Formula; Case; Functional; Remark; Result
hydrolytic cleavage of the germanium–silicon bond of the SiGe model compound GeH2F-SiH3 by H2O in an aqueous medium; direct mechanism in pure water, no adduct, 3 extra explicit H2O; LC-ωPBE-D3(BJ)/SMD//B3LYP-D4; "this method missed its lab check; the change with temperature is unreliable; ωB97M-V's barriers for Ge and SiGe are far above those from measured etch rates"; "log10 k (Eyring, per bond, k in s⁻¹, 80 °C, pure water) -13.7; log10 k (Eyring, per bond, k in s⁻¹, 160 °C, pure water) -10.2"
aqueous-phase Si–H scission by NH2O⁻ in the Si(SiH3)2(OH)-H cluster model of Si; 3 additional explicit water molecules, 1 M etchant, associative mechanism; ωB97M-V/C-PCM//B3LYP-D4; "this method missed its lab check; the change with temperature is unreliable"; log10(k_Eyring/s⁻¹) per bond at 80 °C with 1 mol/L etchant 4.7
Si–P bond cleavage of the Si(OH)3–PH2 cluster (P-doped Si model) by OH⁻ in water; 3 additional explicit water molecules, 1 M etchant, associative mechanism; r2SCAN-D4/SMD//B3LYP-D4; "this method missed its lab check; the change with temperature is unreliable"; log10(k_Eyring/s⁻¹) per bond at 80 °C with 1 mol/L etchant 4.5
GeH3-H with its Ge-H bond oxidized by H2O2 and F⁻ in aqueous solution; one-step oxidation mechanism, with 3 additional explicit waters, etchant as a preformed complex at 1 M; r2SCAN-D4/SMD//B3LYP-D4; "this method missed its lab check; the change with temperature is unreliable; another saddle is lower in this method; ωB97M-V's barriers for Ge and SiGe are far above those from measured etch rates"; log10 k (Eyring, per bond, k in s⁻¹, 80 °C, 1 M preassociated etchant) -7.3